Calculated properties

Compound	Symmetry	System	Theory	Separation of atomic planes 1 and 2 from the top after relaxation [Å]	Separation of atomic planes 2 and 3 from the top after relaxation [Å]	Separation of atomic planes 3 and 4 from the top after relaxation [Å]
OsSi (osmium monosilicide)	Pm3̄m	freestanding 2.91 nm thick membrane with (110) surface orientation, made, 14-layer slab	DFT-r2SCAN	2.067	2.078	2.078
TaC (tantalum carbide)	Fm3̄m	freestanding 0.64 nm thick membrane with (111) surface orientation, made, atomic layers: 5, termination: Ta on both faces	DFT-r2SCAN	1.095	1.339	1.339